{"formula": "α-MoB2", "sg": "P6/mmm", "case": "Zr substituting for Mo, 25% Zr", "xc": "r2SCAN meta-GGA", "density of states within about 0.4 eV of the Fermi level [states/eV per atom]": 0.385}
{"formula": "Mg8AuAl2 intermetallic", "sg": "Immm, No. 71", "case": "neutral H_i, cell size N_atoms = 44", "xc": "r2SCAN meta-GGA", "density of states within about 0.4 eV of the Fermi level [states/eV per atom]": 0.313}
{"formula": "In3SbTe2", "sg": "P-3m1, No. 164", "case": "Se_Te, 1 in every 8 substituted", "xc": "r2SCAN meta-GGA", "lattice constant a [Å]": 4.343, "lattice constant c [Å]": 10.64, "mean distance from the doped site to its 6 nearest neighbours [Å]": 3.043, "change in volume per atom [%]": -1.432}
{"formula": "MgHfCuZn intermetallic", "sg": "F-43m, No. 216", "case": "neutral V_Mg, 32-site supercell, all Δμ = 0 relative to the elemental phases", "xc": "r2SCAN+SOC", "defect formation energy [eV]": 2.3}
{"formula": "HgGeSe(010) slab", "sg": "P21/m, No. 11", "case": "4.0 Å thick", "xc": "DFT-LDA", "calculated band gap [eV]": 1.0}
{"formula": "BaPtZn intermetallic", "sg": "P63/mmc, No. 194", "case": "neutral V_Pt, 24-site supercell, all Δμ = 0 relative to the elemental phases", "xc": "PET-OMAD-S (machine-learned potential)", "defect formation energy [eV]": 1.7}
{"formula": "zirconium cobalt silicide ZrCoSi", "sg": "Pnma, No. 62", "case": "(010) surface, 3.8 Å thick", "xc": "DFT-LDA", "calculated band gap [eV]": 0.0}
{"formula": "SrNi2Ga9", "sg": "P6/mmm", "case": "Pb substituting for Ga (2-fold site), 1 in 18", "xc": "r2SCAN meta-GGA", "remark": "doubtful: the cell's symmetry or starting geometry may have kept it from a lower structure", "substitution energy [eV]": 1.7}